We ran r²SCAN+D3(BJ) on a neutral Ga antisite on the Bi site in BiGaSnTe in R3m (28-atom simulation cell) and found that its electronic DOS in a window of about ±0.4 eV centered on the Fermi energy is 0.097 states/eV per atom. We ran PBEsol on a Bi substitutional on Te (site 2 of 2) in Ge6SSe3Te2 in P3m1 (1 out of 6) (remark: doubtful: it relaxed to a cell whose proportions differ from the given one's by over 8%) and found that its substitution energy is 1.01 eV. When the (0001) surface of Co3Ga2Al2 in R-3m (6.4 Å film) is calculated with PBEsol+DMFT, the maximum long-time d-shell magnetic moment in the paramagnetic phase is 0.162 μB, the largest instantaneous d-electron local moment is 1.355 μB and the quasiparticle mass enhancement factor m*/m_b is 1.268. We ran PBEsol on PtZnIn(1 1 0) in F-43m (8.7 Å thick layer) and found that its E_vac − E_F is 4.39 eV. We ran HSE06 on Ba2Cu3O5 in Immm and found that its electronic DOS in a window of about ±0.2 eV centered on the Fermi energy is 0.205 states/eV per atom. When a neutral In vacancy (5-fold site) in CaPd2In7 in I4/mmm (30-atom cell) is calculated with vdW-DF-cx, the electronic DOS in a window of about ±0.4 eV centered on the Fermi energy is 0.416 states/eV per atom. We ran PBEsol on the (001) surface of Ag2CuIn4 in C2/m (10.8 Å film) and found that its E_vac − E_F is 4.05 eV. When Sr2Mg2Ag3AuZn2 in C2 is calculated with r²SCAN, the calculated bandgap is 0.00 eV. We ran r²SCAN+SOC on SrMg2PtGe(1 0 0) in I4mm (4.4 Å thick layer) (remark: doubtful: it includes the strain energy of another functional's geometry) and found that its surface energy per unit area is 0.96 J/m2. When InAl4P5 in I-4m2 is calculated with r²SCAN, the a-axis length is 3.930 angstrom and the c is 27.84 angstrom. We ran PBEsol on a neutral vacancy on the Ga sublattice (next to 2 N) in Ga4NP2Sb in Pmm2 (32-atom simulation cell) and found that its electronic DOS in a window of about ±0.4 eV centered on the Fermi energy is 0.142 states/eV per atom. We ran HSE06 on MnFe4(0001) in R-3m (8.0 Å thick layer) and found that its net spin moment is 3.00 Bohr magnetons per atom. When VHf3NbC5(0 1 0) in Imm2 (4.5 Å thick layer) is calculated with HSE06 (remark: doubtful: it includes the strain energy of another functional's geometry), the surface energy per unit area is 1.76 J/m2. We ran r²SCAN on a Lu substitutional on Cd in wurtzite CdS in P63mc (1 out of 18) (remark: doubtful) and found that its substitution energy is -1.73 eV. When FrYO2 in P63/mmc is calculated with PET-MAD-S 1.6 (machine-learned potential), the single-crystal elastic constant C44 is 10.16 GPa, the Poisson's ratio (Voigt–Reuss–Hill average) is 0.344, the polycrystalline longitudinal sound velocity is 4.303 km/s, the isotropic aggregate V_S is 2.096 km/s and the elastic Debye temperature θ_D is 259.9 K. Experiment gives ZrS2 (C6, P-3m1) a band gap of 1.68 eV (indirect). We ran r²SCAN on ZrS2 in C2/m and found that its calculated largest spacing between adjacent energy levels near the Fermi level is 1.302 eV and its calculated ε(lowest unoccupied) − ε(highest occupied) is 1.302 eV. We ran PBEsol on a neutral C interstitial in BaZnBiSb in C2/m (32-atom cell) and found that its electronic DOS in a window of about ±0.4 eV centered on the Fermi energy is 0.257 states/eV per atom. When a Ga substitutional on Ge (site 2 of 4) in La2NiCuGe4 in C2 (1 out of 16) is calculated with r²SCAN, the a-axis length is 4.343 angstrom, the b is 17.06 angstrom, the c is 4.256 angstrom, the average of the 3 shortest interatomic distances from the doping site is 2.481 angstrom and the atomic volume change ΔΩ/Ω_0 is 0.094 %. We ran r²SCAN on TaWC2(11-20) in P-6m2 (7.4 Å thick layer) and found that its surface energy per unit area is 3.27 J/m2. When Zr8C2SO in C2/m is calculated with SCAN (remark: doubtful: it includes the strain energy of another functional's geometry), the ΔE_f is -1.14 eV per atom. When W2N3 in P63/mmc is calculated with MS-PBEl, the electronic DOS in a window of about ±0.4 eV centered on the Fermi energy is 0.367 states/eV per atom. We ran B1WC on CdAl4SbAs3Se in Pm (remark: doubtful: it includes the strain energy of another functional's geometry) and found that its excess enthalpy over a mechanical mixture of R3m CdAl4As4Se and R3m CdAl4Sb4Se is 13.63 meV atom⁻¹. When Ru4Co3Au2 in Fmm2 is calculated with PBEsol (remark: not the ground state), the net spin moment is 0.37 Bohr magnetons per atom. We ran HSE06 on a neutral Re antisite on the Zr site in a sheet of ZrReS4 (pure-element reservoirs, 36-atom supercell) (remark: doubtful: it includes the strain energy of another functional's geometry) and found that its E_form is 2.29 eV.